crystal; symmetry; functional; result
BaLaMnS4 (barium lanthanum manganese sulfide); Cmcm, No. 63; HSE06; theoretical band-gap energy 0.00 eV
InBO3; Pnma, No. 62; r2SCAN shifted to the HSE06 gap; "direct absorption edge (α = 1 μm⁻¹) 5.27 eV; theoretical optical absorption onset relative to E_g 0.72 eV; direct absorption edge (α = 10 μm⁻¹) 6.42 eV; optical absorption coefficient for vertical transitions at a wavelength of 589 nm 0.00 per μm; theoretical maximum power conversion efficiency of a 0.5 μm thick solar cell from direct absorption 0.0 %"